Calculated properties

crystal	space group	case	functional	remark	result	observed
Y4PSb3	Cmmm, No. 65	-	r2SCAN	-	density 5.553 g/cm³; mean distance to the nearest neighbour 2.991 Å; lattice constant a 8.627 Å; lattice constant b 12.17 Å; lattice constant c 4.285 Å; mean distance from the P site to its 6 nearest neighbours 2.943 Å	-
CaAgS2	P4/mmm, No. 123	-	TPSS	-	volume 20.8 Å³ per atom	-
CsNaBr2	P4/nmm, No. 129	biaxial ε_∥ = -1.5%, (001) plane	mTASK	-	calculated smallest direct gap 8.514 eV	-
YAuOS	Cmme, No. 67	biaxial ε_∥ = -1%, (001) plane	PET-OMat-S+D3(BJ) (machine-learned potential)	-	volume 17.0 Å³ per atom	-
LaCdPb	P63mc	-	OFR2	-	energy of formation -0.51 eV per atom	-
6R-TaSe2	R3m	-0.5% uniaxial strain along [11-20]	HSE06+D3(BJ)	-	calculated band gap 0.00 eV	unstrained TaSe2 (2H, P63/mmc): band gap = 0 eV (a metal, no gap)
CsRbOsO4	I-4, No. 82	-	PBEsol	-	shear modulus (Hill average) 3.31 GPa; Young's modulus (Hill average) 9.27 GPa; elastic constant C11 26.60 GPa; elastic constant C12 12.37 GPa; elastic constant C13 11.14 GPa	-
InGa2TeSe2	P3m1	+1% biaxial strain in the (0001) plane	HSE06+D3	-	volume 29.0 Å³ per atom	-
TiMo2SnS8	P2/m, No. 10	at a pressure of 4 GPa	r2SCAN+rVV10	-	lattice constant a 5.855 Å; lattice constant b 3.357 Å; lattice constant c 11.03 Å; density 4.710 g/cm³; mean distance to the nearest neighbour 2.424 Å; mean distance from the Ti site to its 6 nearest neighbours 2.405 Å	-
PdPt4	C2/m, No. 12	-0.5% uniaxial deformation along [010]	SevenNet-l3i5 (machine-learned potential)	-	energy relative to the unstrained cell 0.218 meV/atom; uniaxial stress, positive in tension -0.890 GPa	-
MnCoNi2B4	Pm, No. 6	-	LDA	-	net moment 0.00 μB per atom	-
LaPtGe2	Cmcm, No. 63	-	PBEsol	-	volume 20.6 Å³ per atom	-
MnIrCoSn	F-43m, No. 216	-	PBEsol	-	bulk modulus 207 GPa	-
Ta2NiPt	Pmm2, No. 25	at a pressure of 2 GPa	r2SCAN	-	density of states within about 0.2 eV of the Fermi level 0.929 states/eV per atom; mean Fermi velocity 3.269 10⁵ m/s	-
Ca2Ir3As4	P4mm, No. 99	+1.5% [001] uniaxial strain, lateral dimensions fixed	r2SCAN	-	mean distance to the nearest neighbour 2.602 Å; shortest distance from As to its first shell of neighbours 2.394 Å; longest distance from As to its first shell of neighbours 2.536 Å	-
Sr3Tl	P4/mmm	-	vdW-DF3-opt2	doubtful: it includes the strain energy of another functional's geometry	energy of formation -0.24 eV per atom	-
Al3VO7	R3m	-	HSE06	-	density 3.372 g/cm³; mean distance to the nearest neighbour 1.755 Å; lattice constant a 7.851 Å; lattice constant c 6.750 Å; mean distance from the Al site to its 5 nearest neighbours 1.864 Å	-
Ta8Ni3Pt	I4/m, No. 87	-	PET-OMat-S (machine-learned potential)	-	bulk modulus 212 GPa	-
YRu	P63/mmc	-	r2SCAN	-	volume 23.0 Å³ per atom	-
Fe2ZrGe2	I4/mmm, No. 139	-	r2SCAN	-	net moment 0.96 μB per atom	-
CuAlTe2	I-42d, No. 122	-0.8% uniaxial deformation along [100]	r2SCAN	-	calculated smallest direct gap 1.682 eV	unstrained CuAlTe2 (I-42d): band gap = 2.06 eV (approximate)
Nb3VRh4	I4/mmm, No. 139	-	PBEsol+DMFT	-	largest lasting moment of a d shell in the paramagnet 0.586 μB; largest instantaneous moment of a d shell 1.990 μB; mass enhancement of the quasiparticles 1.252	-
FeCo2Rh	I-4m2, No. 119	-	SevenNet-l3i5 (machine-learned potential)	-	volume 11.5 Å³ per atom	-
Mg3Pd4Sn2	P-3m1, No. 164	-	HSE06	-	calculated band gap 0.00 eV	-